Simulation summary

When Sn(SeO3)2 (R3, no. 146) is calculated with r²SCAN+rVV10 shifted to the HSE06 gap, the n_∞ is 1.88, the ε_inf is 3.53, the index of refraction n for 589 nm light is 1.92, the long-wavelength birefringence is 0.178, the Δn at 589 nm is 0.191 and the Abbe no. is 33.
When AuSeO3 (P-1, no. 2) is calculated with r²SCAN+rVV10 shifted to the HSE06 gap, the n_∞ is 2.25, the ε_inf is 5.08, the index of refraction n for 589 nm light is 2.48, the long-wavelength birefringence is 0.220, the Δn at 589 nm is 0.470 and the direct absorption edge (α = 1 μm⁻¹) is 1.73 eV.
When Ra2HfSe4 (I4/mmm, no. 139) is calculated with r²SCAN+rVV10 shifted to the HSE06 gap, the n_∞ is 2.63, the ε_inf is 6.94, the index of refraction n for 589 nm light is 2.97, the long-wavelength birefringence is 0.096, the Δn at 589 nm is 0.111 and the direct absorption edge (α = 1 μm⁻¹) is 1.47 eV.
We ran r²SCAN shifted to the HSE06 gap on CsZnP3O9 (R3, no. 146) and found that its n_∞ is 1.54, its ε_inf is 2.36, its index of refraction n for 589 nm light is 1.55, its long-wavelength birefringence is 0.015, its Δn at 589 nm is 0.015 and its Abbe no. is 77.
When AgPd2F5 (C2/m) is calculated with r²SCAN shifted to the HSE06 gap, the n_∞ is 1.89, the ε_inf is 3.56, the index of refraction n for 589 nm light is 1.97, the long-wavelength birefringence is 0.086, the Δn at 589 nm is 0.097 and the direct absorption edge (α = 1 μm⁻¹) is 2.59 eV.
We ran r²SCAN+rVV10 shifted to the HSE06 gap on FrI2F (P4/mmm, no. 123) and found that its n_∞ is 2.00, its ε_inf is 4.01, its index of refraction n for 589 nm light is 2.13, its long-wavelength birefringence is 0.786, its Δn at 589 nm is 1.015 and its direct absorption edge (α = 1 μm⁻¹) is 3.44 eV.
We ran r²SCAN shifted to the HSE06 gap on Tl3Ag(SeO4)2 (P-3m1, no. 164) and found that its n_∞ is 1.99, its ε_inf is 3.96, its index of refraction n for 589 nm light is 2.04, its long-wavelength birefringence is 0.053, its Δn at 589 nm is 0.063 and its Abbe no. is 26.
We ran r²SCAN+rVV10 shifted to the HSE06 gap on Tl3Y2SbS6 (C2/m) and found that its n_∞ is 2.98, its ε_inf is 8.89, its index of refraction n for 589 nm light is 3.59, its long-wavelength birefringence is 0.035, its Δn at 589 nm is 0.153 and its direct absorption edge (α = 1 μm⁻¹) is 1.83 eV.
We ran r²SCAN shifted to the HSE06 gap on Ba2Ag2CuMgF14 (C2/c) and found that its n_∞ is 2.96, its ε_inf is 8.78, its index of refraction n for 589 nm light is 1.70, its long-wavelength birefringence is 1.558, its Δn at 589 nm is 0.510 and its direct absorption edge (α = 1 μm⁻¹) is 0.68 eV.
We ran r²SCAN+rVV10 shifted to the HSE06 gap on C10H6Cl2N2O2 (P2_1/c, no. 14) and found that its n_∞ is 1.84, its ε_inf is 3.40, its index of refraction n for 589 nm light is 1.92, its long-wavelength birefringence is 0.255, its Δn at 589 nm is 0.320 and its Abbe no. is 14.
We ran r²SCAN shifted to the HSE06 gap on orthorhombic ZnGeN2 (Pna21) and found that its n_∞ is 2.24, its ε_inf is 5.01, its index of refraction n for 589 nm light is 2.31, its long-wavelength birefringence is 0.020, its Δn at 589 nm is 0.023 and its Abbe no. is 23. As measured, ZnGeN2 (Pna21) has a refractive index of 2.46 (film, at 632.8 nm, along c, ellipsometry).
We ran r²SCAN+rVV10 shifted to the HSE06 gap on AgCdTeBr (R3m, no. 160) and found that its n_∞ is 2.33, its ε_inf is 5.45, its index of refraction n for 589 nm light is 2.58, its long-wavelength birefringence is 0.097, its Δn at 589 nm is 0.012 and its direct absorption edge (α = 1 μm⁻¹) is 1.76 eV.